First-principles data

[r2SCAN] hcp Ru (10-13)[1-210] symmetric tilt grain boundary containing Ni, Γ = 1/0.67 atoms/nm² (remark: only its sign was checked against measurements; the host has moments that may be an artifact): ΔW_sep per solute atom (Rice-Wang), solute at the most stable site of either fracture surface, negative for embrittlement = -0.34 eV, change in work of separation per unit area (solute at its most stable site on either fracture surface) = -0.08 J m-2
[PBEsol] V at the coincidence interface of Ru(0001) with β-Si3N4(0001), Γ = 1/1.58 atoms/nm², 25:3 interface supercell, twisted by 30°, Si3N4 lattice strained 2.6% and 2.6% (remark: the same calculation in r2SCAN missed its lab check; an idealized interface, with no sites tried inside the Si3N4; the fracture surfaces are metastable; includes a transfer of charge that parted faces wouldn't have): change in Griffith work of interfacial separation per solute atom (Rice-Wang, negative if embrittling), solute on the Si3N4 fracture surface = 0.84 eV